Calculated properties

(0001)-oriented α-Al$_2$O$_3$ with a hydroxylated surface (15.3 bridging OH sites/nm²), band of the bend of OH bonded to two Al (one mode per cell) at the reacting site before the step O-HfCl3* + H2O → O-HfCl2(OH)* + HCl (earlier: HfCl4 binds at O-H and loses Cl as HCl), lateral cell size 1.4 nm²
functional: PBEsol
remark: not checked against measurements
infrared intensity per cell for polarization perpendicular to the surface: 15 km/mol

CH3CH(CH3)NC(CH2)NCH(CH3)CH3 adsorbed on Si-terminated CoSi2(111)
functional: optB88-vdW//rev-vdW-DF2
remark: the same calculation in rev-vdW-DF2 missed its lab check
formation energy referenced to gas-phase CH$_4$, NH$_3$ and H$_2$: 5.61 eV

amorphous InGaZnO4, Ga atom (bonded to 4 O; to 5 O without the defect; 2.26 Å from the defect) at an O vacancy holding one H (charge +1; as H on metal; the missing O was bonded to 2 Ga and 2 Zn; nearest metals Zn at 1.7 Å, Ga at 1.7 Å, Ga at 2.3 Å, Zn at 2.6 Å and Zn at 3.6 Å)
functional: HSE06 on r2SCAN geometries
remark: such values missed their lab check; a learned potential made the glass; the sign means little, as η is near 1
⁷¹Ga quadrupole coupling constant (C_Q): -9.8 MHz

otherwise H-covered 4H-SiC(000-1), reaction H(g) + SiH3* → SiH2* + H2(g) (abstraction by a radical) at a surface C atom, a neighbouring C bears H, 0.98 nm² cell
functional: HSE06-D3(BJ)//r2SCAN+rVV10 with a CCSD(T) cluster correction
remark: r2SCAN+rVV10 missed its lab check on barriers; the saddle may be that of another motion
ΔE‡ relative to the adsorbed reactants: 0.03 eV
relative energy of the TS (separated reactants = 0): -0.01 eV
ΔE‡_rev (adsorbed products → TS): 0.66 eV
effective activation barrier E$_{eff}$ (maximum height of any state above any preceding state, desorption included): 0.06 eV

α-cristobalite SiO2(101) with 4.9 OCH3 per nm², surface O atom (bonded to C and Si; 0.8 Å below the surface's top heavy atom; one of 4 alike)
functional: r2SCAN+rVV10
interatomic distance between bonded O and C atoms: 1.43 Å
interatomic distance between bonded O and Si atoms: 1.62 Å

gas-phase dissociative ionization e⁻ + GaMe(OtBu) → GaMe⁺ + OtBu + 2 e⁻
functional: r2SCAN-D4//ωB97X-D3(BJ)
remark: not checked against measurements
minimum energy thermochemically required for the reaction at 0 K: 10.19 eV

FeSi-type CoSi, aluminum substitutional on cobalt (Al$_\text{Co}$)
functional: PBEsol
remark: not checked against measurements
V$_{rel}$: 6.9 Å3
slope of the defect formation energy versus biaxial strain in the (001) plane (tensile positive): -126 meV/%
strain derivative of the defect formation energy under uniaxial tension along [100]: -45 meV/%

reaction of OH⁻(aq) with the low-k SiOCH model cluster SiF$_3$-CH$_3$ that cleaves the Si–C bond, 4 extra explicit H2O, [etchant] = 1 M, associative pathway
functional: ωB97M-V/C-PCM//B3LYP-D4
remark: this method missed its lab check
Δ‡G at 25 °C (greatest increase from the reactants or any preceding local minimum): 136.8 kJ/mol
log10(k$_{Eyring}$/s⁻¹) per bond at 25 °C with 1 mol/L etchant: -11.2

MgO (Fm-3m), vacancy of O next to a vacancy of O, charge +1, spin 1/2, about D2h symmetry, nucleus: Mg with 4 O at 2.05 to 2.11 Å, 3.03 Å from the atom with the most spin, mean of 2 alike
functional: PBEsol on HSE06 geometries
remark: the isotropic part lacks core polarization
A$_{iso}$(²⁵Mg): 8.04 MHz
b(²⁵Mg) = (A∥ − a)/2: -1.28 MHz

gas-phase negative ion formation via e⁻ + MoCl(NH$_2$) → Mo(NH$_2$) + Cl⁻
functional: B2GP-PLYP-D3(BJ)//ωB97X-D3(BJ)
remark: not checked against measurements; a structure keeps a stray imaginary mode
minimum energy thermochemically required for the reaction at 0 K: 0.99 eV

bare tetragonal W2N(001), of the β-Mo2N type versus amorphous HfO2 with 6.7 OH per nm², initial uptake of MoO2Cl2 with no inhibitor, precursor partial pressure 10 Pa
functional: transition-state theory on r2SCAN+rVV10 (no better than guessing on published processes)
remark: this method missed its lab check on sticking probabilities; first steps on ideal surfaces, not a film's selectivity; one patch of a glass that a learned potential made; the slab has a lower form; this approach missed its lab check on selectivity; uptake on W2N(001) may be too high
log10 of the uptake rate on W$_2$N(001) over that on HfO$_2$ at 250 °C: 0.0
log10 of the uptake rate on W$_2$N(001) over that on HfO$_2$ at 400 °C: 0.0
log10 of the uptake rate on W$_2$N(001) over that on HfO$_2$ at 550 °C: 0.0

single gas-phase pair of neutral Se and Au atoms, lowest electronic state found, head-on collision, vs. center-of-mass energy
functional: scalar-relativistic Hartree-Fock
remark: not checked against measurements
distance of closest approach at 1000 eV: 0.692 Å
distance of closest approach at 3000 eV: 0.509 Å

gas-phase dissociative electron attachment e⁻ + Hhfac → CF3C(OH)CHCO + CF3⁻, parent molecule: hexafluoroacetylacetone (enol)
functional: PBE0-D3(BJ)//ωB97X-D3(BJ)
remark: not checked against measurements
minimum energy thermochemically required for the reaction at 0 K: 2.13 eV

Cu (No. 225), W-H pair (W on Cu's site and interstitial H), supercell with 108 lattice sites
functional: r2SCAN
remark: not checked against measurements
binding energy (most stable structure identified, positive for attraction and negative for repulsion): 0.142 eV

polar orthorhombic (Pca21) ZrO2 with Gd on 6.25% of the cation sites, Ga on 6.25% of the cation sites and compensating vacancies on 3.12% of the O sites, stress-free, one quasi-random Zr28Gd2Ga2O62 cell, uniform polarization reversal through the tetragonal structure
functional: HSE06 on r2SCAN+rVV10 geometries
remark: not checked against measurements; the reversed state isn't stable
E$_b$ to reach the tetragonal phase: 0.1 meV per formula unit

Chevrel-phase Mo$_3$Se$_4$
functional: r2SCAN
a (hexagonal axes): 9.722 Å
lattice parameter c (hexagonal setting): 11.342 Å

wet-etch step in which HF in water breaks the Ti-O bond of the TiO$_2$ cluster model Ti(OH)$_2$F-OTi(OH)$_3$, 3 extra explicit H2O, [etchant] = 1 M, incoming ligand coordinates to the metal first
functional: LC-ωPBE-D3(BJ)/SMD//B3LYP-D4
remark: this method missed its lab check; includes the metal's uptake of water; the metal may hold too few waters; forms with a further bridge, which can be much lower, were left out
free energy of the product complex with respect to the isolated reactants at 25 °C: -4.3 kJ/mol

CpH adsorbed on Al-terminated θ-CuAl2(001)
functional: detailed balance with unit sticking on RPBE//rev-vdW-DF2
remark: the same calculation in rev-vdW-DF2 missed its lab check on binding energies
log₁₀ of the desorption rate coefficient in s⁻¹ at 200 °C: 12.0
log₁₀ of the desorption rate coefficient in s⁻¹ at 300 °C: 13.0
log₁₀ of the desorption rate coefficient in s⁻¹ at 400 °C: 13.6

amorphous phase of In-Ga-Zn-O with 2:1:1 cation stoichiometry, In atom (with a share of the trapped electrons; neighbours O at 2.12, 2.25, 2.26 and 2.30 Å; nearest metal Zn at 2.90 Å; 2.6 Å from the defect) at interstitial H (charge -1; as a hydroxyl; nearest metals In at 2.6 Å, Zn at 2.6 Å, In at 2.6 Å, In at 2.6 Å and Zn at 2.7 Å)
functional: LAK on r2SCAN geometries
remark: such values missed their lab check, which had only other elements; a learned potential made the glass; it may ionize in a larger cell; metals trap two of the electrons, and in HSE06 such forms are almost never as stable as charge +1
¹¹⁵In NQCC (C_Q): -157 MHz
electric-field-gradient (EFG) asymmetry η: 0.77

gas-phase dissociative ionization e⁻ + BH(NMe2)2 → B(NMe2)2 + H⁺ + 2 e⁻
functional: B2GP-PLYP-D3(BJ)//ωB97X-D3(BJ)
remark: not checked against measurements
minimum energy thermochemically required for the reaction at 0 K: 18.01 eV

Si(100)-(2×1) surface with every surface dimer terminated by one H per atom, etch step (*Si)2(*SiH)SiH + H2O(g) → (*Si)2SiH(OH) + *SiH2 (H2O breaking the Si-Si dimer bond), lateral cell area of 1.18 nm²
functional: RPBE//r2SCAN+rVV10
remark: not checked against measurements
adsorption energy E$_{ads}$ prior to reaction, with negative values for exothermic adsorption: 0.11 eV
reaction energy with the separated reactants as the zero of energy: -0.24 eV
energy of reaction at the most stable site found, referenced to the separated reactants: -0.30 eV

In-Zn-O in the amorphous phase (In:Zn at. ratio 1:1), In atom (bonded to 6 O at 2.14 to 2.44 Å), pristine, quenched model 2
functional: LAK on r2SCAN geometries
remark: such values missed their lab check, which had only other elements; a learned potential made the glass; the sign means little, as η is near 1
¹¹⁵In NQCC (C_Q): -185 MHz

HfO$_2$ in the polar orthorhombic Pca2_1 phase, in-plane lattice fixed to the polar phase's (101) plane at +1% biaxial strain, most stable orientation of this phase
functional: LDA
remark: not checked against measurements
energy relative to the polar o-phase (Pca2_1) film: -0.1 meV per formula unit

freestanding ZrO$_2$ membrane with (111) faces and 5 cation layers, derived from the monoclinic P21/c polymorph, 3 H$_2$O adsorbed on each surface per 49 Å² cell
functional: r2SCAN+rVV10
remark: not checked against measurements
average bond length d$_{avg}$ in cation layer 1 from the surface (mean of both sides of the slab): 2.141 Å
average bond length d$_{avg}$ in cation layer 2 from the surface (mean of both sides of the slab): 2.139 Å
average bond length d$_{avg}$ in cation layer 3 from the surface (mean of both sides of the slab): 2.141 Å

ZrCuSn (No. 62), r²SCAN geometry, b < a < c setting
functional: r2SCAN with spin–orbit coupling + Boltzmann transport with a constant mean free path
remark: the same calculation in r2SCAN missed its lab check; so anisotropic that a polycrystal's value can lie far from the mean
apparent carrier conc. n$_{Hall}$ at 295 K (from magnitude of avg. R$_H$): 1.13 ×10²² cm⁻³
Hall mobility μ$_H$ at 295 K per nanometer of mean free path: 2.55 cm²/(V s)

Lu-doped polar orthorhombic Hf$_{0.5}$Zr$_{0.5}$O$_2$ (Pca2₁) with Lu on 6.25% of cation sites and charge-compensating vacancies on 1.56% of O sites, (001) thin film under -2% epitaxial strain, equal biaxial, one Hf$_{15}$Zr$_{15}$Lu$_2$O$_{63}$ SQS supercell, single-domain, Cartesian 1 along the longest lattice vector of the polar cell, 3 along +P with fluorite as the zero of polarization
functional: LDA
remark: not checked against measurements
C$_{44}$: 87 GPa
C$_{55}$: 94 GPa
C$_{66}$: 137 GPa

amorphous phase of In-Ga-Zn-O with 4:1:1 cation stoichiometry, O atom (bonded to 3 In; to 4 In without the defect; 3.24 Å from the defect) at an O vacancy holding one H (charge -1; as H on metal; the missing O was bonded to 2 In and 1 Ga; nearest metals In at 1.7 Å, In at 1.8 Å, In at 2.1 Å, In at 3.0 Å and In at 3.6 Å)
functional: r2SCAN
remark: not checked against measurements; a learned potential made the glass; it may ionize in a larger cell; metals trap two of the electrons, and in HSE06 such forms are almost never as stable as charge +1; without the cell's charged background, about 0.2 eV higher per unit of positive charge; with the core hole its sign may differ
O 1s binding energy shift without final-state effects, relative to the O average in the defect-free film: -0.46 eV
initial-state O 1s core-level binding energy shift relative to the same atom in the defect-free structure: -0.19 eV

anatase TiO$_2$ supercell of 8 formula units with 1 Ti replaced by Be and 1 O vacancy, most stable arrangement identified, P1 cell fully relaxed at 0 GPa
functional: r2SCAN+rVV10
remark: not checked against measurements
lattice constant along the shortest axis: 3.714 Å
second-longest unit-cell edge: 3.794 Å
maximum cell edge length, max(a, b, c): 9.562 Å
V$_f$.u.: 33.65 Å3
maximum displacement from an ideal lattice site: 1.26 Å

InN, nickel in an interstitial position (Ni$_\text{i}$)
functional: r2SCAN
remark: a lower state may be missing
unpaired-electron count n$_{unp}$ at a net charge of +2: 2
Ni local moment for q = +2 (PAW sphere): 1.25 μ_B

Si$_{0.5}$Ge$_{0.5}$(100) (2×1) reconstruction with one F on each atom of the dimers, etch step (*Si)GeF3 + *Si-F → *Si + *Si + GeF4(g) (GeF4 leaving, with a neighbour's F; once the site has reacted with 2 F2), bonded neighbors of one Ge in the initial state: F (1.70 Å), F (1.74 Å), F (1.75 Å), Si (2.38 Å), lateral cell area 1.22 nm²
functional: r2SCAN+rVV10
remark: one random arrangement of the alloy; other bonds change too
ZPE correction to ΔE$_r$ to the separated products: -0.06 eV

gas-phase reaction CuI2 → CuI + I
functional: PBE0-D3(BJ)
remark: spin-orbit coupling is treated only roughly
d$_{reactant}$(Cu-I), leaving ligand: 2.361 Å
overall Wiberg-Mayer bond order between the leaving ligand and the rest of the complex: 0.71
inverse compliance constant of the breaking bond: 172 N/m
q$_{Bader}$(leaving ligand) in the reactant: -0.26 e
vertical bond dissociation energy, electronic energy only: 190 kJ/mol

In-Ga-O in the amorphous phase (In:Ga at. ratio 1:5), O atom (bonded to 1 In and 2 Ga; 2.90 Å from the defect) at an O vacancy (charge 0; the missing O was bonded to 3 Ga; nearest metals Ga at 1.5 Å, Ga at 1.6 Å, Ga at 2.2 Å, Ga at 3.5 Å and Ga at 3.9 Å)
functional: r2SCAN
remark: not checked against measurements; a learned potential made the glass; with the core hole its sign may differ
O 1s binding energy shift without final-state effects, relative to the O average in the defect-free film: -0.21 eV
initial-state O 1s core-level binding energy shift relative to the same atom in the defect-free structure: -0.12 eV